HSE06 on r²SCAN+rVV10 geometries gives polar o-HfO2 co-doped on the cation sublattice with Y (6.25%) and Ta (6.25%) (film constrained in plane to the (001) net of the polar phase, biaxially strained by +2%, own lowest-energy orientation, alloy modeled by one Hf28Y2Ta2O64 SQS) (remark: not checked against measurements) a theoretical bandgap (counting any defect levels) of 5.40 eV. HSE06 on r²SCAN+rVV10 geometries predicts that orthorhombic antipolar Hf0.5Zr0.5O2 (space group No. 61, Pbca) containing potassium on 6.25% of its cation sites and charge-balancing oxygen vacancies on 4.69% of its O sites (unstressed, disorder represented by a single Hf15Zr15K2O61 quasirandom cell) (remark: not checked against measurements; a more distorted form of the stress-free polar phase is lower) has an energy relative to the polar o-phase (Pca2_1) of -23.4 meV per formula unit. r²SCAN ΔSCF on r²SCAN+rVV10 geometries predicts that an Al atom (bonded to C and Cl, and to 3 Co of the surface) of intact adsorbed AlMe2Cl on clean Co(0001) surface (adsorbed at an areal density of 1.19/nm²) (remark: its lab check passed, but had no case like this; partly dissociated, with a bond stretched by over 18%; its calibration, in a metal, may not carry over; at best metastable, as a reacted form is lower) has an Al 2p3/2 core-level binding energy (CLBE, Fermi-level reference, aligned to one measured peak) of 73.16 eV. HSE06 on r²SCAN geometries predicts that a Zn atom (bonded to 4 O; 3.17 Å from the defect) at interstitial H (charge -1; as a hydroxyl; nearest metals Zn at 2.3 Å, In at 2.6 Å, Ga at 2.8 Å, In at 2.9 Å and Zn at 3.0 Å) in In-Ga-Zn oxide (amorphous, 5:1:3 metal atomic ratio) (remark: such values missed their lab check; a learned potential made the glass; it may ionize in a larger cell; metals trap two of the electrons, and in HSE06 such forms are almost never as stable as charge +1) has a C_Q (e²qQ/h) of ⁶⁷Zn of -14.3 MHz. HSE06 on r²SCAN geometries gives an O atom (bonded to 1 In and 3 Zn at 1.94 to 2.15 Å) in amorphous In-Zn-O with In:Zn = 1:3 (pristine, quenched model 6) (remark: such values missed their lab check; a learned potential made the glass) a ¹⁷O quadrupole coupling constant (C_Q) of -2.34 MHz. DD-r²SCAN gives the Sr(Hf)-V(O) complex in HfZrO4 in #7 (ordered phase of the alloy, minimum-energy defect configuration at each q) (remark: not checked against measurements) a relaxation volume in charge state -2 with the Fermi level at the valence band maximum of 11.3 Å3, a relaxation volume at charge -2, Fermi level at the bottom of the conduction band of 7.0 Å3, a dΔE_f/dε for (001) in-plane biaxial strain (positive in tension), q = -2, εF = 0 at the VBM of -190 meV/% and a rate of change of formation energy with axial tensile strain, stress applied along [100] only, charge -2, electron chemical potential at the valence band maximum of -16 meV/%. CCSD(T)//ωB97X-D3(BJ) gives the gas-phase dissociative ionization e⁻ + WO2(NMe2) → WO2 + NMe2⁺ (rearranged) + 2 e⁻ (remark: not checked against measurements) a 0 K thermochemical limit for the reaction of 10.03 eV. hybrid DFT (HSE06) gives N on O's site with added H near the interface of amorphous Al2O3 on amorphous InGaZnO4 (0.2 Å into the amorphous InGaZnO4 from interface 1) (remark: one site in one model; includes a wider rearrangement of the stack; not checked against measurements) an energy released on binding a free H atom, with the defect in charge state +2 both before and after of 2.99 eV. r²SCAN-D4//ωB97X-D3(BJ) predicts that the product complex of the gas-phase ligand exchange Zr(N(CH3)2)4 + AlCl3 → Zr(N(CH3)2)3Cl + Al(N(CH3)2)Cl2 (singlet) (remark: not checked against measurements) has an enthalpy at 298 K with respect to the infinitely separated reactants of -261.0 kJ mol⁻¹. DFT (LDA) gives the AbC AbC-stacked HfSSe/ZrS2 heterobilayer with HfSSe on top, ordered Se-Hf-S from the bottom (atomic planes listed from the bottom, A/B/C for anions, layers strained to share one in-plane unit cell) (remark: not checked against measurements) an energy of the valence band top measured from the vacuum level above of -5.799 eV and an EC − E_vac,top of -5.481 eV. transition-state theory with Eckart tunneling on PW6B95-D3(BJ)//ωB97X-D3(BJ) predicts that the protolytic ligand substitution of IrCl3(g) with HN(CH3)2(g) that produces Ir(N(CH3)2)Cl2(g) and releases HCl(g) (remark: the same calculation in ωB97M-V missed its lab check on rates; needs a change of spin, so may be far slower; overstated, as the saddle lies below the reactants; the pair may be trapped as a complex; strong spin-orbit coupling is left out) has a log10(k∞/cm³ molecule⁻¹ s⁻¹) at 100 °C on the triplet surface of -12.1, a log10(k∞/cm³ molecule⁻¹ s⁻¹) at 200 °C on the triplet surface of -12.6, a log10(k∞/cm³ molecule⁻¹ s⁻¹) at 300 °C on the triplet surface of -12.8 and a log10(k∞/cm³ molecule⁻¹ s⁻¹) at 400 °C on the triplet surface of -13.0. hybrid DFT (HSE06) gives the S(O)-V(Si) complex in alpha-quartz SiO2 (ground-state configuration in each charge state) (remark: depends on the cell's size; energies and stresses disagree on it; not checked against measurements) a relaxation volume in charge state -2 with the Fermi level at the valence band maximum of -6.2 Å3 and a relaxation volume at charge -2, Fermi level at the bottom of the conduction band of -39.8 Å3.